## SbP3S2Se4 [Cm]
DFT-LDA results
remark: doubtful: the cell and its end members may not have kept one structure
energy relative to the composition-weighted average of P2SSe2 and Sb2SSe2 in their C2/m forms: 6.073 meV/atom